PdPt$_4$ (100) (space group C2/m, No. 12), t$_{film}$ = 12.0 Å by DFT (PBEsol) → electronic DOS in a window of about ±0.2 eV centered on the Fermi energy 1.786 states/eV per atom
Ni$_2$Pd (101) (space group I4/mmm, No. 139), t$_{film}$ = 5.2 Å by DFT (PBE) → net magnetization 0.61 μB per atom
Hg$_2$ZnCd$_9$S$_{12}$ (space group Cm, No. 8) by r2SCAN+D4 → electron effective mass m* 0.14 m0
AgCoAs$_4$ (010) (space group P2$_1$/c, No. 14), t$_{film}$ = 6.0 Å by DFT (PBEsol) → computed bandgap 0.00 eV
Zr3CN (space group R3c) by PET-MAD-S 1.6 (machine-learned potential) → bulk modulus B 164 GPa
LiF (space group Fm-3m), neutral Li vacancy, 54-atom cell by DFT-LDA → M$_{tot}$ per cell 0.993 Bohr magnetons, highest spin magnetic moment among all atomic sites 0.061 Bohr magnetons
MoSeTe (space group P63mc), sheet, 2 layers by DFT-LDA (remark: doubtful) → valence band maximum below the vacuum level 4.38 eV
KTaO3 (space group Pm-3m) by B3LYP → computed bandgap 3.79 eV [lab value: band gap 3.5 eV (perovskite)]
Al$_4$P$_2$AsSb (010) (space group Cm, No. 8), t$_{film}$ = 8.1 Å by PBE+D3(BJ) → conduction band minimum below the vacuum level 4.06 eV
WN$_2$ (11$\bar{2}$0) (space group P6$_3$/mmc, No. 194), t$_{film}$ = 8.7 Å by DFT (PBE) → E$_{vac}$ − E$_F$ 3.81 eV
W4S7Se (space group P3m1), neutral W vacancy (site 4 of 4), 48-atom cell, from the pure elements by PBE+D3(BJ) → E$_f$ 6.36 eV
InCa$_2$ (space group Pnma, No. 62) by r2SCAN meta-GGA → electronic DOS in a window of about ±0.4 eV centered on the Fermi energy 0.697 states/eV per atom